{"compound": "SiC (silicon carbide)", "space_group": "F-43m", "system": "[221] tensile deformation with full transverse and shear relaxation", "method": "r2SCAN", "d(Si–C) of the most stretched bond at tensile strain ε = 12.5% [Å]": 2.089, "d(Si–C) of the most stretched bond at tensile strain ε = 15% [Å]": 2.149, "d(Si–C) of the most stretched bond at tensile strain ε = 17.5% [Å]": 2.234, "d(Si–C) of the most stretched bond at tensile strain ε = 18.1% [Å]": 2.255, "d(Si–C) of the most stretched bond at tensile strain ε = 18.8% [Å]": 2.284, "d(Si–C) of the most stretched bond at tensile strain ε = 20% [Å]": 2.341}